Calculated properties

Calculations on NaMg2InSe4 (I-42m) with PBEsol (remark: without LO-TO splitting) yield a highest Γ-point phonon frequency of 269 1/cm.
Calculations on hexagonal Co5Ni (P-62m, No. 189) with PBEsol (remark: without LO-TO splitting) yield a highest Γ-point phonon frequency of 303 1/cm.
With PET-OMAD-S (machine-learned potential), we obtain for RhZn2Ga (P21/m) (remark: without LO-TO splitting) a highest Γ-point phonon frequency of 252 1/cm.
Calculations on Mn8N (Fm-3m) with PET-OMat-S (machine-learned potential) (remark: without LO-TO splitting) yield a highest Γ-point phonon frequency of 580 1/cm.
With PET-OMat-S (machine-learned potential), we obtain for trigonal Rh2Co (P-3m1, No. 164) (remark: without LO-TO splitting) a highest Γ-point phonon frequency of 258 1/cm.
Calculations on tetragonal Sn5BiSb4 (I4/mmm, No. 139) with PET-OMat-S (machine-learned potential) (remark: without LO-TO splitting) yield a highest Γ-point phonon frequency of 124 1/cm.
With SevenNet-0 (machine-learned potential), we obtain for tetragonal CoPtCu (P4mm, No. 99) (remark: without LO-TO splitting) a highest Γ-point phonon frequency of 236 1/cm.
With PBEsol, we obtain for tetragonal Zr2NbRh (P4/mmm, No. 123) (remark: without LO-TO splitting) a highest Γ-point phonon frequency of 218 1/cm.
With PBEsol, we obtain for tetragonal Mn5Fe2Ni3 (P4/mmm, No. 123) (remark: without LO-TO splitting) a highest Γ-point phonon frequency of 301 1/cm.
With PBEsol, we obtain for monoclinic PbAl2TiO6 (C2/c, No. 15) (remark: without LO-TO splitting) a highest Γ-point phonon frequency of 844 1/cm.
With PBEsol, we obtain for monoclinic Y2PtGa2 (C2/m, No. 12) (remark: without LO-TO splitting) a highest Γ-point phonon frequency of 220 1/cm.
With PBEsol, we obtain for cubic CsVCl6 (F-43m, No. 216) (remark: without LO-TO splitting) a highest Γ-point phonon frequency of 340 1/cm.
Calculations on tetragonal RuRh8 (I4/mmm, No. 139) with PET-OMat-S (machine-learned potential) (remark: without LO-TO splitting) yield a highest Γ-point phonon frequency of 225 1/cm.
With PBEsol, we obtain for monoclinic Zr2TiN2 (C2/m, No. 12) (remark: without LO-TO splitting) a highest Γ-point phonon frequency of 597 1/cm.
Calculations on SrGaP (Pnma) with SevenNet-l3i5 (machine-learned potential) (remark: without LO-TO splitting) yield a highest Γ-point phonon frequency of 267 1/cm.
With PBEsol, we obtain for tetragonal ordered Zr0.75Ti0.25Rh (P4/mmm, No. 123) (remark: without LO-TO splitting) a highest Γ-point phonon frequency of 246 1/cm.